Crystal & Symmetry & Method & Remark & Mixing energy relative to SnSb and YSb in the Fm$\bar{3}$m structure [meV/atom] \\
\hline
Sn$_{3}$YSb$_{4}$ & Pm$\bar{3}$m & r2SCAN+rVV10 & doubtful: it includes the strain energy of another functional's geometry & 96.54 \\
SnYSb$_{2}$ & P4/mmm & PET-OMAD-S (machine-learned potential) & doubtful: the cell and its end members may not have kept one structure & 103.6 \\